Calculated properties

## orthorhombic Co2PtCu (Pmmm)
PET-OMat-S (machine-learned potential) results
volume: 12 Å³ per atom

## rhombohedral AgCuF6 (R-3)
SevenNet-l3i5 (machine-learned potential) results
formation energy: -1.2 eV per atom

## hexagonal GePBr (P63mc), at 1 gigapascals
HSEsol results
calculated smallest direct gap: 1.510 eV

## PbHgSe2 (P4/mmm), on the lattice of PbHgTe2
r2SCAN results
density of states within about 0.2 eV of the Fermi level: 0.527 states/eV per atom